DFT results

rev-vdW-DF2 predicts that HCOOH* → HCOO* + H* on Rh(111) precovered with 9.9 F/nm² (simulation cell of 1.01 nm² in the surface plane) (remark: the barrier may be too high, as the path starts above the reactants' lowest state) has a r(O···H) of the scissile bond in the transition structure of 1.41 Å, a transition-state imaginary-mode wavenumber with immobile slab atoms, sign dropped of 747 cm-1, a net Bader charge of the adsorbate at the transition state of -0.09 e and a ZPE(TS) − ZPE(reactant state) of -0.19 eV.